Computed values

r2SCAN predicts that the (001) face of ZrSc4N4 (#87) (film thickness 8.9 Å) has a surface energy of 1.4 J/m².
r2SCAN+rVV10 gives the (100) face of PbSr4S5 (#139) (film thickness 4.2 Å) a surface energy of 0.8 J/m².